Calculations on an N atom (in C10H29N5Ta; bonded to 2 C and Ta, and to Si of the surface; N-C 1.50 to 1.51 Å, N-Ta 2.25 Å, N-surface Si 1.84 Å) of reacted Ta(NMe2)5 (split into C8H23N4Ta (on N and Si), H (on N) and C2H6N (on Si)) on bare β-Si3N4(0001) (coverage 0.67 per nm²) with r²SCAN ΔSCF on r²SCAN+rVV10 geometries (remark: not checked against measurements; the surface is metastable, as it has a lower form; other products may be lower) yield a ΔBE(N 1s) referenced to N with 2 C neighbors and one Ta neighbor in gaseous Ta(NMe2)5, 5-atom average of 2.24 eV, an initial state contribution to the N 1s XPS shift relative to N bonded to 2 C and Ta in Ta(NMe2)5 vapour, mean of 5 such atoms of 3.25 eV and a final-state (screening) part of the N 1s shift relative to N bonded to 2 C and Ta in gaseous Ta(NMe2)5, a mean over 5 such atoms of -1.01 eV.
With HSE06 ΔSCF on r²SCAN+rVV10 geometries, we obtain for an N atom (in C8H25HfN4; bonded to 2 C and Hf; one of 3 alike) of reacted Hf(NMe2)4 (turned into C8H25HfN4 (with H from the slab, on O)) on Si<sub>0.5</sub>Ge<sub>0.5</sub>(100) with all dimers as OH–Si–Ge–H, alternating in orientation along the row (at a coverage of 0.82/nm²) (remark: not checked against measurements; one random arrangement of the alloy; other products may be lower) a N 1s binding energy shift relative to N bonded to 2 C and one Hf in gas-phase TDMAH of -0.87 eV.
With r²SCAN ΔSCF on r²SCAN+rVV10 geometries, we obtain for an N atom (bonded to N) of intact adsorbed N2O on hydroxylated monoclinic ZrO<sub>2</sub>(-111) surface (4.5 bridging OH/nm²) (at a coverage of 0.75/nm²) (remark: not checked against measurements; less sure, as electrons probably drifted into a level that the hole pulls down) a N 1s core-electron binding energy shift (ΔCEBE) relative to N bound to N in an isolated N<sub>2</sub>O molecule of -1.67 eV and a final-state part of ΔBE(N 1s) vs. N bonded to N in N<sub>2</sub>O(g) of -2.16 eV.
With r²SCAN ΔSCF on r²SCAN+rVV10 geometries, we obtain for an N atom (in C9H24HfN3; bonded to 2 C and Hf) of the adsorbed product of the step O-H* + Hf(NEtMe)4 → O-Hf(NEtMe)3* + HNEtMe on chlorinated α-Al2O3(0001), with 5.1 terminal Cl and 5.1 bridging OH per nm² (coverage 0.73 per nm²) (remark: not checked against measurements; the product may have lower forms) a ΔBE(N 1s) relative to N bonded to 2 C and 1 Hf in Hf(NEtMe)4(g) of 2.07 eV, an initial-state term ΔE<sub>init</sub> of the N 1s binding-energy shift from N with 2 C and one Hf as nearest neighbours in Hf(NEtMe)4 vapour of 2.98 eV and a N 1s core-level shift (final-state part only) vs. N bonded to 2 C and Hf in gas-phase tetrakis(ethylmethylamino)hafnium of -0.91 eV.
With HSE06 ΔSCF on r²SCAN+rVV10 geometries, we obtain for an N atom (in C9H24HfN3; bonded to 2 C and Hf; one of 3 alike) of the adsorbed product of the step Hf(NEtMe)4 → Hf(NEtMe)3* + NEtMe* on bare α-quartz SiO2(0001), closed by siloxane bridges (coverage 0.70 per nm²) (remark: not checked against measurements; the product may have lower forms) a ΔBE(N 1s) relative to N bonded to 2 C and 1 Hf in Hf(NEtMe)4(g) of 0.26 eV.
With HSE06 ΔSCF on r²SCAN+rVV10 geometries, we obtain for an N atom (bonded to 2 H and C, and to Hf of the surface) of intact adsorbed MeNH2 on amorphous HfO2 with 6.7 OH per nm² (coverage 0.84 per nm²) (remark: not checked against measurements; one small patch, and a learned potential made the glass) a core-level N 1s binding-energy shift (relative to N bonded to 2 H and C in gaseous MeNH2) of -0.14 eV.
With HSE06 ΔSCF on r²SCAN+rVV10 geometries, we obtain for an N atom (in C6H18N3Sn; bonded to 2 C and Sn; one of 2 alike) of the adsorbed product of the step N-H* + Sn(NMe2)4 → N-Sn(NMe2)3* + HNMe2 on (NH<sub>2</sub> + H)/AlN(10-10) (one Al-NH<sub>2</sub> bond per top Al, one N-H bond per top N) (at a coverage of 1.08/nm²) (remark: not checked against measurements; the product may have lower forms) a N 1s XPS peak shift in binding energy, referenced to the N site bonded to 2 C and Sn in the gas-phase TDMASn precursor of -2.10 eV.